Formula  System  Functional  Remark  Binding energy (positive if bound) relative to 2 separate atoms of interstitial F 5.1 Å into the GaN (Fermi level at the CBM of GaN) [eV]
missing nitrogen atom with 2 added fluorine atoms near the GaN(0001)/Al2SiO5 interface  1.5 Å from the Al2SiO5/Ga-face GaN(0001) interface (interface 1), on the GaN side  HSE06 hybrid DFT  one site in one model; not checked against measurements  4.44